First-principles data

formula; symmetry; system; observed; theory; remark; ΔEf [eV/atom]
tetragonal CsK2NiF5; P4/mbm, tetragonal; -; -; PBE+U; -; -2.63
tetragonal HfCr2Ni9; I4/mmm, tetragonal; -; -; GGA-PBE; -; -0.16
SnHf2Ge3; I-4m2; -; -; WC; doubtful: it includes the strain energy of another functional's geometry; 0.33
monoclinic LaSc4InN6; C2/m, monoclinic; -; -; LDA; doubtful: it includes the strain energy of another functional's geometry; -1.67
rhombohedral WGeO4; R-3m, rhombohedral; -; -; GGA-PBEsol; doubtful: two programs disagree under PBEsol; -1.67
NbW3Te8; Pm; -; -; PET-OMAD-S (machine-learned potential); doubtful: it includes the strain energy of another functional's geometry; -0.16
trigonal Sn2SSe2Te; P3m1, trigonal; -; -; r²SCAN+rVV10; doubtful: it includes the strain energy of another functional's geometry; -0.13
tetragonal TiNiCuAl; P4mm, tetragonal; -; -; WC; doubtful: it includes the strain energy of another functional's geometry; -0.36
monoclinic LiGaV2O7; C2, monoclinic; -; -; PBE+U; -; -2.35
rock-salt PbTe; Fm-3m; -; formation enthalpy -73.2 kJ/mol (B1, 298 K); GGA-PBEsol; -; -0.37
TaNbCr2Al2C2; P3m1; -; -; GGA-PBE; doubtful: it includes the strain energy of another functional's geometry; -0.32
hexagonal HfW3C2; P63/mmc, hexagonal; -; -; BLYP; doubtful: it includes the strain energy of another functional's geometry; 0.14
trigonal Au2Ni2In; P3m1, trigonal; -; -; PET-OMat-S (machine-learned potential); -; 0.18
trigonal Hg2Zn6S7Se; P3m1, trigonal; -; -; GGA-PBE; -; -0.62
monoclinic CoAl5; P2/m, monoclinic; -; -; GGA-PBE; -; -0.14
orthorhombic MgCeLuGe2; Cmmm, orthorhombic; -; -; GGA-PBE; doubtful: it includes the strain energy of another functional's geometry; -0.66
Mo9PtCoCu; P4mm; -; -; MACE-MPA-0 (machine-learned potential); -; 0.09
monoclinic KFeCl4; P21/c, monoclinic; moments aligned ferromagnetically; -; r²SCAN; -; -1.53
monoclinic Co4TiZrSi4; C2/m, monoclinic; -; -; GGA-PBE; doubtful: it includes the strain energy of another functional's geometry; -0.69
HfZrO4; R-3m; -; -; SevenNet-0 (machine-learned potential); -; -3.41
tetragonal YScN2; P4/mmm, tetragonal; -; -; GGA-PBE; doubtful: it includes the strain energy of another functional's geometry; -1.73
Pb2LaBiO6; P4/mmm; -; -; PW91; doubtful: it includes the strain energy of another functional's geometry; -1.32
hexagonal ordered Hf0.5Zr0.5N; P-6m2, hexagonal; -; -; GGA-PBEsol; -; -1.89
CoNi3O6; Pm; -; -; PBE+U; -; -0.93